First-principles data

| Formula | Space group | Case | Method | Remark | Result |
|---|---|---|---|---|---|
| Mg₃S₅SeZn₃ | Cm | (010) surface, slab thickness = 5.9 Å | hybrid DFT (HSE06) | - | valence band maximum below the vacuum level 6.57 eV |
| GaRhSb | F-43m | Al_Sb defect, 1/8 substitution | r2SCAN-L | - | D(E) averaged from about 0.4 eV below to about 0.4 eV above E_F 0.456 states/eV per atom |
| CoIr₂RhY₂ | C2/m | - | DFT-PBEsol | - | polycrystalline longitudinal sound velocity 4.937 km/s; polycrystalline transverse sound velocity 2.544 km/s; θ_D^el 332.3 K |
| AlCl₆Co | - | atomically thin sheet | HISS | - | valence band maximum below the vacuum level 9.15 eV |
| Fe2CoNi3 | P-3m1 | - | MACE-MPA-0 (machine-learned potential) | - | formation energy per atom 0.02 eV per atom |
| CrTa₃ | - | (110)-oriented slab, approximately 9 Å thick, with Mn on the outermost Cr sites | optPBE-vdW | - | D(E) averaged from about 0.2 eV below to about 0.2 eV above E_F 1.008 states/eV per atom |
| NbRhSb | F-43m | - | DFT (r2SCAN) | doubtful | D(E) averaged from about 0.2 eV below to about 0.2 eV above E_F 0.746 states/eV per atom; avg. Fermi velocity v_F 2.488 10⁵ m/s |
| Nb₂RhV₃ | P6₃/mmc | Mo_V defect, 16.7% Mo-doped | hybrid DFT (HSE06) | - | D(E) averaged from about 0.4 eV below to about 0.4 eV above E_F 0.708 states/eV per atom |
| wolframite-type gallium tantalate | - | - | SevenNet-0+D3(BJ) (machine-learned potential) | - | Voigt–Reuss–Hill shear modulus 79.32 GPa; VRH-averaged elastic modulus E 209.4 GPa; Poisson's ratio (Voigt–Reuss–Hill average) 0.320 |
| BrF₂GeTl | P-1 | V_Tl⁰ defect, supercell size: 30 atoms | BEEF-vdW | - | calculated largest E_g near the Fermi energy 2.394 eV; calculated highest occupied to lowest unoccupied eigenvalue gap 0.520 eV |
| Rh5Pt7 | C2/m | Al substituting for Pt (next to 6 Pt and 6 Rh), 1 in 21 | r2SCAN+SOC | doubtful: it includes the strain energy of another functional's geometry | ΔE_sub -2.59 eV |
| CsKZn2As2 | P-3m1 | (11-20) surface, 10.5 Å film | r2SCAN+D4+SOC | doubtful: it includes the strain energy of another functional's geometry | surface formation energy 0.47 J/m² |